PBEsol run on BaPt2Ga2 (I4/mmm), La substituting for Ba, 1 in 5 finished: substitutional energy = -0.69 eV
HSE06 run on CaNiAgGe (P4/nmm), (101) surface, 11.0 Å film finished: density of states N(E) averaged over approximately E_F ± 0.2 eV = 0.338 states/eV per atom
HSE06 run on ordered Zr0.6Ti0.4N (#71), (010) facet, film thickness 4.4 Å finished: E_vac − E_F = 2.47 eV
r2SCAN-L run on Ca3Cu2Zn2P4 (#164), Ca_Zn[0], supercell size: 44 atoms finished: calculated widest band gap in the vicinity of the Fermi level = 0.212 eV, calculated ε(lowest unoccupied) − ε(highest occupied) = 0.212 eV